First-principles data

[r2SCAN shifted to the HSE06 gap] AgPO₂F₂ (space group C2/c, #15): direct absorption onset at α = 1 μm⁻¹ = 4.76 eV, calculated onset energy in excess of the band gap E_g = 1.18 eV, direct absorption onset at α = 10 μm⁻¹ = 7.40 eV, direct-transition absorption coefficient α(589 nm) = 0.00 per μm, ideal solar conversion efficiency of a 0.5 micron thick PV cell without phonon-assisted absorption = 0.0 %
[r2SCAN shifted to the HSE06 gap] Ca₁₀(AsO₄)₆S (space group P3̄, #147): direct absorption onset at α = 1 μm⁻¹ = 4.89 eV, calculated onset energy in excess of the band gap E_g = 0.45 eV, direct absorption onset at α = 10 μm⁻¹ = 6.13 eV, direct-transition absorption coefficient α(589 nm) = 0.00 per μm, ideal solar conversion efficiency of a 0.5 micron thick PV cell without phonon-assisted absorption = 0.0 %
[r2SCAN+rVV10 shifted to the HSE06 gap] KAuCl₂ (potassium gold chloride) (space group R3̄m, #166): direct absorption onset at α = 1 μm⁻¹ = 4.92 eV, calculated onset energy in excess of the band gap E_g = 0.83 eV, direct absorption onset at α = 10 μm⁻¹ = 6.15 eV, direct-transition absorption coefficient α(589 nm) = 0.00 per μm, ideal solar conversion efficiency of a 0.5 micron thick PV cell without phonon-assisted absorption = 0.0 %
[r2SCAN+rVV10 shifted to the HSE06 gap] TiBrCl₃ (space group Pmn2₁, #31): direct absorption onset at α = 1 μm⁻¹ = 4.16 eV, calculated onset energy in excess of the band gap E_g = 0.10 eV, direct absorption onset at α = 10 μm⁻¹ = 4.23 eV, direct-transition absorption coefficient α(589 nm) = 0.00 per μm, ideal solar conversion efficiency of a 0.5 micron thick PV cell without phonon-assisted absorption = 0.0 %